Calculated properties

Crystal, Symmetry, Case, Method, Remark, Result
Hf3IrCu2Al3, P-62m, "(11-21) surface, ending in 2 Cu over 2 Hf", r²SCAN, -, workfunction 4.13 eV
ordered CdTe0.5Se0.5, #115, Te interstitial, HSE06, -, (+/2+) double donor level above the valence band 0.12 eV; (+/2+) double donor level below the conduction band 1.23 eV; (0/+) donor level above the valence band 0.31 eV; (0/+) donor level below the conduction band 1.05 eV
strontium cobalt tantalum oxide Sr2CoTaO6, #225, -, r²SCAN, -, theoretical bandgap 1.70 eV
NaBC4O8, #63, "(100) face, O termination above O and C, from the bulk band edges", r²SCAN, -, E_vac − E_CBM 3.97 eV
TaPt3, Pmmn, "(100) surface, ending in TaPt3 over TaPt3", r²SCAN, -, workfunction 5.08 eV
tetradymite-type Bi2Te2Se, -, -, r2SCAN+rVV10 with HSE06 band edges, -, p-type doping limit above the VBM -0.09 eV; n-type Fermi-level limit below the conduction band edge -0.24 eV
lithium strontium iron nitride LiSr2Fe2N3, #15, "(110) face, half a plane of N termination above LiSrFe", r²SCAN, -, μ_loc (topmost Fe atoms) 2.54 μ_B
TiBr2F, #71, -, r2SCAN+U+rVV10, -, minimum Ti–F interatomic distance 1.95 Å; minimum Ti–Br interatomic distance 2.59 Å
m-HfO2, -, complex of S at the O position and Sc at the Hf position, HSE06, a level of S_O–Sc_Hf may be missing, metastable (3+/4+) transition level above the valence band 0.71 eV; metastable (3+/4+) transition level below the conduction band 4.97 eV; metastable (2+/3+) triple donor level above the valence band 2.13 eV; metastable (2+/3+) triple donor level below the conduction band 3.56 eV; metastable (+/2+) double donor level above the valence band 1.27 eV; metastable (+/2+) double donor level below the conduction band 4.42 eV
CoLa2Ba2Te2O12, #148, "(01-15) face, LaO2 termination above Ba, from the bulk band edges", HSE06, -, E_vac − E_CBM 1.41 eV
C49 ZrSi2, -, dilute limit of Al doping, r²SCAN, it replaces Si, ΔH_soln (at solute saturation) -0.04 eV; volume difference relative to the pure host 2.2 Å³ per solute atom
ZnInGaO4, R3m, Be on In's site, DD-RSH-CAM, -, (2+/3+) triple donor level above the valence band 1.61 eV; (2+/3+) triple donor level below the conduction band 2.86 eV; (+/2+) double donor level above the valence band 1.97 eV; (+/2+) double donor level below the conduction band 2.50 eV; (0/+) donor level above the valence band 2.15 eV; (0/+) donor level below the conduction band 2.32 eV
olivine-type Mg2GeS4, -, "Fe at the Mg position, site 4a at 0 0 0", r2SCAN with HSE06 band edges, -, "PL FWHM (300 K, electron capture, initial charge +1) 0.32 eV"
silver magnesium bromide AgMgBr4, #2, -, r2SCAN+rVV10, -, ΔE_hull 21 meV atom⁻¹; E_coh per atom 2.81 eV/atom; theoretical density 4.60 g/cm^3
hawleyite (CdS), -, Cr at an interstitial site, HSE06, further charges may be stable, free-to-bound emission linewidth at 300 K (hole capture in charge state +1) 0.41 eV
manganese silicide Mn5Si, #65, "(001) face, 3 Mn termination above Mn2Si and, on the other side, Mn2Si termination above 3 Mn", r²SCAN, -, mean surface energy γ 1.67 J/m²; average tensile surface stress (τ_11 + τ_22)/2 0.6 N/m
thulium antimonide TmSb, #225, "(100) face, TmSb termination above TmSb", r2SCAN+rVV10, -, half the trace of the surface stress tensor (tensile positive) 1.2 N/m
ordered Cd0.5Zn0.5Te0.5Se0.5, #9, "(010) face, ZnSe termination above CdTe, from the bulk band edges", HSE06, -, IP 5.90 eV
gallium nitride GaN, -, complex of C at the Ga position and F at an interstitial site, HSE06, C_Ga–F_i(+2) can rearrange into a lower defect; C_Ga–F_i can rearrange into a lower defect, (+/2+) double donor level above the valence band 0.21 eV; (+/2+) double donor level below the conduction band 2.99 eV
Ge0.938Pb0.062Se, Pnma, random alloy, r2SCAN+rVV10, -, average volume per atom 24.1 A^3/atom
calcium aluminum phosphide Ca3Al2P4, #15, "Ni at the Al position, in the growth that favours it most", r2SCAN with HSE06 band edges, -, "E_f(q = +3, E_F = E_VBM) 2.12 eV; E_f(q = +2, E_F = E_VBM) 1.61 eV; E_f(q = +1, E_F = E_VBM) 1.41 eV; E_f(q = 0, E_F = E_VBM) 1.67 eV; E_f(q = -1, E_F = E_VBM) 2.18 eV; E_f(q = -2, E_F = E_VBM) 3.40 eV"
Y2Al, Pnma, "(100) surface, ending in Y over Y and Al", r²SCAN, -, "shift of the outer Y atoms toward the vacuum, relative to the slab midplane -0.17 Å"
calcium platinum tin oxide Ca2PtSnO6, #14, "vacant Sn site, in the growth that favours it most", r2SCAN with HSE06 band edges, -, formation energy (E_F = E_g/2) 3.53 eV
cadmium telluride CdTe, -, "antisite Te on the Cd sublattice, in the growth that favours it most", r2SCAN+rVV10 with HSE06 band edges, -, "E_f(q = +2, E_F = E_VBM) 0.82 eV; E_f(q = +1, E_F = E_VBM) 0.97 eV; E_f(q = 0, E_F = E_VBM) 1.46 eV; E_f(q = -1, E_F = E_VBM) 2.77 eV; E_f(q = -2, E_F = E_VBM) 4.10 eV"
Ba2SnTe5, Pnma, "(001) surface, ending in 2 Te over Sn", r2SCAN+rVV10, -, half the trace of the surface stress tensor (tensile positive) 0.4 N/m
h-BN, -, complex of antisite N on the B sublattice and a vacant B site, HSE06, N_B–v_B(+3) can rearrange into a lower defect; a lower state of N_B–v_B(+3) may be missing; N_B–v_B(+3) may not be converged; N_B(+2) may not be converged; v_B can rearrange into a lower defect, "pairing energy (positive if bound) for p-type limit, E_F = E_v 3.98 eV"
Ta-Ru-Rh-Zn compound TaRuRhZn, #216, "(111) face, Ru termination above Ta", r²SCAN, -, workfunction 4.28 eV
Ba-Pd-Ag compound Ba6PdAg, #163, "(0001) face, 3 Ba termination above Pd", r²SCAN, -, workfunction 2.40 eV
orthorhombic Cu3Ge, -, dilute B at the Ge position, r²SCAN, -, ΔH_soln (at solute saturation) 1.75 eV; volume difference relative to the pure host -6.7 Å³ per solute atom
Cs3Bi2Br9, P-3m1, self-trapped electron, r2SCAN+rVV10, -, polaron binding energy 0.10 eV; depth of the level below the bottom of the conduction band 0.90 eV; strain energy of the distorted lattice 0.80 eV
gadolinium gold silicide GdAu2Si2, #139, "(101) face, half a plane of Gd termination above Au", r²SCAN, -, workfunction 3.38 eV
strontium gallium tantalum oxide SrGaTaO5, #15, "F at the O position, site 4e at 0 0.06 0.25", r2SCAN with HSE06 band edges, further charges may be stable, (0/+) donor level above the valence band 4.73 eV; (0/+) donor level below the conduction band 0.49 eV